Calculated properties

Within DFT (r2SCAN), tetragonal Be2 N2 Sr1 (#140) is found to have an average QTAIM atomic volume of Sr of 16.8 Å3, an average QTAIM atomic volume of Be of 1.7 Å3 and an average QTAIM atomic volume of N of 19.5 Å3.